Simulation summary

Within DFT-PBEsol, Ca$_3$AsPO$_8$ in R3m (on the lattice of Ca3SbPO8) is found to have an average nearest-neighbour interatomic distance of 1.790 Å and an average distance from the As site to its 4 nearest neighbors of 1.714 Å.

GeSiO$_4$ in C222$_1$ (+3% biaxial strain in the (001) plane, other dimensions held) was studied in DFT-PBEsol, where its average nearest-neighbour interatomic distance equals 1.648 Å, its distance from germanium to the closest atom in its first coordination shell equals 1.742 Å and its maximum distance from Ge to its first-shell neighbors equals 1.746 Å.

Cu$_3$PS$_2$Se$_2$ in C2 (+6.75% shear strain between [100] and [010]) was studied in DFT-PBEsol, where its average nearest-neighbour interatomic distance equals 2.203 Å, its distance from selenium to the closest atom in its first coordination shell equals 2.269 Å and its maximum distance from Se to its first-shell neighbors equals 2.441 Å.

Within DFT-PBE, fcc iron (remark: not the ground state) is found to have an average nearest-neighbour interatomic distance of 2.460 Å, a unit-cell parameter a of 3.479 Å and an average distance from the Fe site to its 12 nearest neighbors of 2.460 Å. As measured, it has a = 3.65 Å (fcc, phase stable above 912 C).

Within DFT-PBEsol, ScInN2 in R-3m (-3.6% biaxial strain in the (0001) plane, other dimensions held) is found to have an average nearest-neighbour interatomic distance of 2.205 Å, a distance from indium to the closest atom in its first coordination shell of 2.261 Å and a maximum distance from In to its first-shell neighbors of 2.261 Å.

Li$_2$NbSbO$_6$ in R$\bar{3}$ (on the lattice of Li2NbBiO6) was studied in DFT-PBE, where its average nearest-neighbour interatomic distance equals 2.033 Å and its average distance from the Sb site to its 6 nearest neighbors equals 2.043 Å.

Cd3ZnTe2Se2 in Cmm2 (+1.5% uniaxial strain along [010], other dimensions held) was studied in DFT (LDA), where its average nearest-neighbour interatomic distance equals 2.571 Å, its distance from cadmium to the closest atom in its first coordination shell equals 2.645 Å and its maximum distance from Cd to its first-shell neighbors equals 2.767 Å.

Within DFT-PBE, Nb$_2$V$_2$CN$_3$ in Cm (-3% uniaxial strain along [001], other dimensions held) is found to have an average nearest-neighbour interatomic distance of 2.038 Å, a distance from niobium to the closest atom in its first coordination shell of 2.041 Å and a maximum distance from Nb to its first-shell neighbors of 2.213 Å.

indium antimonide (+1% uniaxial strain along [111], other dimensions held) was studied in DFT-r2SCAN, where its average nearest-neighbour interatomic distance equals 2.846 Å, its distance from indium to the closest atom in its first coordination shell equals 2.846 Å and its maximum distance from In to its first-shell neighbors equals 2.855 Å.

Within DFT-PBE, GeSnO$_4$ in P$\bar{4}$m2 (on the lattice of ZrSnO4) is found to have an average nearest-neighbour interatomic distance of 2.012 Å and an average distance from the Ge site to its 4 nearest neighbors of 1.987 Å.

Within PBE+D3(BJ), demicheleite-(Cl) (bismuth sulfochloride) in Pnma (+3% biaxial strain in the (001) plane, other dimensions held) is found to have an average nearest-neighbour interatomic distance of 2.714 Å, a distance from sulfur to the closest atom in its first coordination shell of 2.618 Å and a maximum distance from S to its first-shell neighbors of 2.752 Å.

Within DFT-PBEsol, delta-tungsten mononitride (+3% biaxial strain in the (0001) plane, other dimensions held) is found to have an average nearest-neighbour interatomic distance of 2.222 Å, a distance from nitrogen to the closest atom in its first coordination shell of 2.222 Å and a maximum distance from N to its first-shell neighbors of 2.222 Å.